Computed values

Compound & Space group & System & Functional & Remark & Conduction-band effective mass [m_e] \\
\hline
Li2TeO3 & C2/c & -3.6% biaxial strain in the (001) plane & LDA & - & 1.44 \\
TaLi₂SbO₆ & R3̄, rhombohedral & - & vdW-DF-C09 & - & 0.62 \\
Ta2O5 & Cmmm & - & GGA-PBEsol & doubtful & 0.38 \\
Mn₂SeSO₈ & Amm2, orthorhombic & +1% equibiaxial strain in (001) & r²SCAN & - & 0.54 \\
WHfLi₂O₆ & C2, monoclinic & - & GGA-PBE & doubtful & 3.04 \\
AlIn₂YO₆ & R3, rhombohedral & uniaxial [0001] strain of +1.6%, laterally clamped & SCAN & - & 0.32 \\
ZnNa₂SiO₄ & Pc, monoclinic & +1.2% equibiaxial strain in (001) & revPBE & - & 0.43 \\
GaCrO₃ & R32, rhombohedral & +2.25% equibiaxial strain in (0001) & GGA-PBE & - & 2.90 \\
AlScO₃ & R32, rhombohedral & - & r2SCAN+rVV10 & - & 1.97 \\
NbTaK₂O₆ & P4/mmm, tetragonal & +5.4% shear deformation between [001] and [100] & r2SCAN+D3(BJ)-ATM & doubtful & 0.43 \\
ordered Mg₀.₅Zn₀.₅O & P4/mmm, tetragonal & uniaxial [100] strain of +2%, laterally clamped & LDA & - & 0.25 \\
Ga₄In₄S₃Se₅ & P3m1, trigonal & - & r2SCAN+D3(BJ) & - & 0.16 \\
ZnMg₃Ge₂O₈ & R3̄m, rhombohedral & - & AM05 & - & 0.28 \\
VSrKO₄ & Pnma, orthorhombic & +3% equibiaxial strain in (100) & rSCAN & doubtful & 5.16 \\
In2Ga6Te3Se5 & P3m1 & at 0.5 GPa & PBE+D3(BJ) & - & 0.07 \\
SnHfZn₂N₄ & Pc, monoclinic & - & GGA-PBEsol & - & 0.20 \\
PbCsI₃ & Pm3̄m, cubic & - & GGA-PBE & - & 0.18 \\
GeAsO₃ & Fm3̄m, cubic & - & SCAN & doubtful & 0.24 \\
ordered Cd₀.₇₅Zn₀.₂₅S & Pm, monoclinic & - & GGA-PBEsol & - & 0.13 \\
TiZrSn₂O₆ & P4/mmm, tetragonal & - & PBE+U & - & 0.23 \\
TiWO5 & C2 & on the lattice of HfWO5 & mBJ & - & 1.86 \\
AlB₂N₃ & Cm, monoclinic & under an applied pressure of 2 GPa & mBJ & - & 1.04 \\
HfAl₂BaO₆ & P4/mmm, tetragonal & - & revTPSS & - & 0.52 \\
SnPSe₃ & P2₁/c, monoclinic & -1% [100] uniaxial strain & LDA & doubtful: the k-points may have missed a band edge, or a crossing of bands & 0.54 \\